First-principles data

Mn₂FeO₆ (P2) by r²SCAN+U -> heat of formation -1.60 eV per atom
Na₂Gd₂MgS₅ (Cmcm) by PBE -> heat of formation -1.70 eV per atom
CuNiTe₂O₈ (P2₁/c) by r²SCAN -> heat of formation -1.02 eV per atom
HfNbV₄ (F-43m) by PBE -> heat of formation -0.01 eV per atom
LiNiIr₂ (Imm2) by r²SCAN -> heat of formation -0.13 eV per atom
Li₃Mg₂Ru₁₀Si₅ (I4/mmm) by r²SCAN -> heat of formation -0.34 eV per atom
Ca₂HfGeO₆ (P2₁/c) by PBE -> heat of formation -2.78 eV per atom
AgBiTeBr₂ (Cmcm) by r²SCAN+rVV10 -> heat of formation -0.47 eV per atom
Ce₃HgN (Pm-3m) by PBE -> heat of formation -0.73 eV per atom
TiMo₄B₁₅ (R3m) by PBE -> heat of formation -0.37 eV per atom
NaGd₃F₁₀ (R3m) by PBE -> heat of formation -3.82 eV per atom
CsAgF5 (P21) by r²SCAN -> heat of formation -1.67 eV per atom
Cu₂Mn₃O₈ (C2/m) by r²SCAN+U -> heat of formation -1.52 eV per atom
KSnAs (R3m) by HSEsol -> heat of formation -0.43 eV per atom
SrCuIO6 (P312) by r²SCAN+rVV10 -> heat of formation -1.25 eV per atom
RhPdAg₂Zn₄ (P4/mmm) by r²SCAN -> heat of formation -0.30 eV per atom